Calculated properties

| Compound | Case | Theory | Remark | ⁶⁷Zn C_Q [MHz] |
|---|---|---|---|---|
| amorphous-phase InGaZnO4 | Zn atom (bonded to 4 O; to 5 O without the defect; 2.59 Å from the defect) at an O vacancy (charge +2; the missing O was bonded to 2 In and 2 Zn; nearest metals Zn at 2.0 Å, In at 2.2 Å, In at 2.5 Å, Zn at 2.6 Å and Ga at 3.1 Å) | HSE06 on r2SCAN geometries | such values missed their lab check; a learned potential made the glass; includes a lasting rearrangement of the glass | -15.8 |